Simulation summary

Compound	System	Method	Remark	Relative enthalpy ΔH at 298 K (isolated reactants taken as zero) [kJ mol⁻¹]
the product complex of the gas-phase ligand exchange InH2F + AlH3 → InH3 + AlH2F	singlet	PW6B95-D3(BJ)//ωB97X-D3(BJ)	not checked against measurements	-216.6
reactant complex of the gas-phase abstraction Ru(chd)(CO)3 + F → Ru(cyclo[CH2CHCHCHCHCH])(CO)3 + HF	doublet; chd: 1,3-cyclohexadiene	PW6B95-D3(BJ)//ωB97X-D3(BJ)	not checked against measurements	-222.9
prereactive complex in the gas-phase abstraction reaction of F atoms with Al(C$_2$H$_5$)$_3$ forming Al(CH$_3$CH)(C$_2$H$_5$)$_2$ and HF	doublet	ωB97M-V//ωB97X-D3(BJ)	not checked against measurements	-386.7
RuCl4···N2H4 precursor complex on the gas-phase protolysis pathway to Ru(NH2NH)Cl3 + HCl	singlet	r2SCAN-D4//ωB97X-D3(BJ)	not checked against measurements; a ground state's spin is unsure	-128.9
product complex of the gas-phase ligand exchange Sc(MeCp)3 + AlCl3 → Sc(MeCp)2Cl + Al(MeCp)Cl2	singlet	PW6B95-D3(BJ)//ωB97X-D3(BJ)	not checked against measurements	-187.5
the product complex of the gas-phase ligand exchange RuHCl3 + AlH3 → RuH2Cl2 + AlH2Cl	singlet	PBE0-D3(BJ)//ωB97X-D3(BJ)	not checked against measurements; a ground state's spin is unsure	-297.0
the reactant complex of the gas-phase protolysis In(OH)2Cl + H2O → In(OH)3 + HCl	singlet	r2SCAN-D4//ωB97X-D3(BJ)	not checked against measurements	-74.9
reactant complex of the gas-phase reaction Ru(C2H5)Cp(CO)2 + Si(CH3)(OSiH3)3 → Ru(C2H5)(CH3)(CO)2 + Si(OSiH3)3(cyclo[CHCHCHCHCH])	singlet; second reactant: a molecular model of a methyl; surface modeled: a low-k organosilicate	PW6B95-D3(BJ)//ωB97X-D3(BJ)	not checked against measurements	-25.0